Calculated properties

crystal	case	theory	result
Lu-doped polar orthorhombic HfO2 (Pca2₁) with Lu on 6.25% of cation sites and charge-compensating vacancies on 1.56% of O sites	(111) layer under equibiaxial strain of 0%, one Hf30Lu2O63 special quasi-random cell, domain-wall-free switching through Pbcm with oxygen displaced across the cation layers	r²SCAN+rVV10	cell volume per cation at the saddle point 32.82 Å³; calculated VBM–CBM gap (at the transition state) 3.75 eV
rock salt Al0.67Sc0.33N with Ca on 8.33% of the cation sites and Ti on 8.33% of the cation sites	stress-free, one quasi-random Al24Sc16Ti4Ca4N48 cell	r²SCAN+rVV10	crystal volume per cation-sublattice site 19.98 Å³